Calculated properties

Compound & Space group & System & Functional & Remark & Result \\
\hline
cobalt disilicide (CoSi$_2$) & - & film, in (111) orientation,, thickness of about 12 Å, with substitution of the outermost Si by Cu & LDA & - & D(E) averaged from about 0.2 eV below to about 0.2 eV above E$_F$ 0.448 states/eV per atom \\
Sr$_3$CrN$_3$(0001) surface & P6$_3$/m, hexagonal & d$_{slab}$ = 13.1 Å & PBE & doubtful & D(E) averaged from about 0.2 eV below to about 0.2 eV above E$_F$ 0.222 states/eV per atom \\
GePb$_3$C$_3$Sn & P3m1, trigonal & - & PBEsol & - & D(E) averaged from about 0.2 eV below to about 0.2 eV above E$_F$ 0.185 states/eV per atom \\
IrPtGeSi(010) surface & P2$_1$/m, monoclinic & d$_{slab}$ = 5.4 Å & LDA & - & D(E) averaged from about 0.2 eV below to about 0.2 eV above E$_F$ 0.483 states/eV per atom \\
ordered NiGe$_{0.5}$Si$_{0.5}$(010) surface & Pmc2$_1$, orthorhombic & d$_{slab}$ = 16.9 Å & PBEsol & - & D(E) averaged from about 0.2 eV below to about 0.2 eV above E$_F$ 0.435 states/eV per atom \\
Al$_2$PbGeI$_2$ & P3m1, trigonal & - & SCAN & - & D(E) averaged from about 0.2 eV below to about 0.2 eV above E$_F$ 0.267 states/eV per atom \\
Li$_2$Mg & Cmcm, orthorhombic & - & PBE & - & D(E) averaged from about 0.2 eV below to about 0.2 eV above E$_F$ 0.488 states/eV per atom \\
Fe$_2$InSb & P2$_1$, monoclinic & - & PBEsol & - & D(E) averaged from about 0.2 eV below to about 0.2 eV above E$_F$ 1.070 states/eV per atom; spin polarization ratio near the Fermi energy -55.09 %; maximum atom-resolved spin moment 1.802 μ_B \\
ZrTi$_2$N$_3$(10-10) surface & P-3m1, trigonal & d$_{slab}$ = 8.0 Å & r²SCAN+rVV10 & - & D(E) averaged from about 0.2 eV below to about 0.2 eV above E$_F$ 0.448 states/eV per atom \\
ordered Al$_{0.75}$In$_{0.25}$(100) surface & I4/mmm, tetragonal & d$_{slab}$ = 10.5 Å & r²SCAN & - & D(E) averaged from about 0.2 eV below to about 0.2 eV above E$_F$ 0.435 states/eV per atom \\
Re$_3$N(11-20) surface & P-6m2, hexagonal & d$_{slab}$ = 7.0 Å & r²SCAN & - & D(E) averaged from about 0.2 eV below to about 0.2 eV above E$_F$ 0.682 states/eV per atom \\
Ag$_2$In$_5$(001) surface & C2/m, monoclinic & d$_{slab}$ = 21.3 Å & r²SCAN & - & D(E) averaged from about 0.2 eV below to about 0.2 eV above E$_F$ 0.399 states/eV per atom \\
TiCo$_2$Al(110) surface & P4/mmm, tetragonal & d$_{slab}$ = 6.2 Å & LDA & doubtful & D(E) averaged from about 0.2 eV below to about 0.2 eV above E$_F$ 0.577 states/eV per atom \\
Fe$_3$Ni$_2$(100) surface & C2/m, monoclinic & d$_{slab}$ = 11.3 Å & AM05 & - & D(E) averaged from about 0.2 eV below to about 0.2 eV above E$_F$ 1.040 states/eV per atom; spin polarization ratio near the Fermi energy -42.33 %; maximum atom-resolved spin moment 2.611 μ_B \\
WGeSi & I4mm & - & r²SCAN & - & D(E) averaged from about 0.2 eV below to about 0.2 eV above E$_F$ 0.122 states/eV per atom \\
TiW$_7$(010) surface & Cmmm, orthorhombic & d$_{slab}$ = 8.9 Å & r²SCAN & - & D(E) averaged from about 0.2 eV below to about 0.2 eV above E$_F$ 0.845 states/eV per atom \\